Crystal & System & Theory & Remark & Result \\
\hline
sapphire (Al$_2$O$_3$) & native oxygen interstitial next to gallium on the aluminum site, q = 0 & r2SCAN & - & net Bader charge of one oxygen atom located 1.2 Å from the centre of the defect -0.84 e; net Bader charge of one oxygen atom located 1.3 Å from the centre of the defect -0.89 e; net Bader charge of one oxygen atom located 1.9 Å from the centre of the defect -1.60 e; net Bader charge of one oxygen atom located 2.0 Å from the centre of the defect -1.57 e; mean Bader charge per atom for 2 Al atoms lying 2.1 Å from the defect center 2.52 e; net Bader charge of one oxygen atom located 2.2 Å from the centre of the defect -1.60 e \\
monoclinic HfO$_2$ & native oxygen interstitial next to a native oxygen interstitial, charge -2, atom: O with 3 Hf at 2.06 to 2.28 Å and 4 O at 2.39 to 2.61 Å, 2.4 Å from the defect & r2SCAN & - & QTAIM atomic charge of O in the ground state -1.29 e; Δq$_{Bader}$(O) relative to the pristine bulk 0.00 e \\
α-cristobalite SiO$_2$(101) surface with 4.9 single silanol groups per nm² & surface O atom (bonded to H and Si, and to Hf of the adsorbate; level with the adsorbate-free surface's top heavy atom) beside the adsorbed product of the step O-Hf(OiPr)3* + H2O → O-Hf(OH)(OiPr)2* + iPrOH (earlier: Hf(OiPr)4 monomer binds at O-H and loses OiPr as iPrOH), at a coverage of 0.61/nm² & r2SCAN on r2SCAN+rVV10 geometries & the product may have lower forms & atoms-in-molecules (AIM) charge on O in the ground state -1.46 e; Bader charge of O with the core hole (hole charge included) -0.86 e \\
bare amorphous InGaZnO$_4$ substrate & surface O atom (bonded to Ga, and to Si of the adsorbate; 0.4 Å above the adsorbate-free surface's top heavy atom) beside reacted trisilylamine (split into H8NSi3 (on O and Zn) and H (on Ga)), at a coverage of 0.86/nm² & r2SCAN on r2SCAN+rVV10 geometries & one small patch, and a learned potential made the glass; other products may be lower & atoms-in-molecules (AIM) charge on O in the ground state -1.50 e; Bader charge of O with the core hole (hole charge included) -0.85 e \\